First-principles data

According to HSE06+D3, YAlTeS2 (P-3m1) has a volume of 26.3 Å3/atom.

According to DFT (r2SCAN), Mg₇Ge₉O₂₄ (No. 3) has an enthalpy of formation of -2.21 eV atom⁻¹.

At the DFT (r2SCAN) level, a neutral N monovacancy (VN) in ZrW₃N₆ (No. 193) shows a net magnetic moment of the vacancy supercell relative to the pristine supercell of 0.00 μB.

According to DFT (r2SCAN), Ta₂VSnC₂S₂ (No. 166) has a mass density of 8.54 g/cc, an E_hull (compound itself excluded from the hull) of 164 meV per atom, an atomization energy per atom of 6.30 eV atom⁻¹ and an electronic density of states at the Fermi level N(EF) of 0.39 per eV per atom.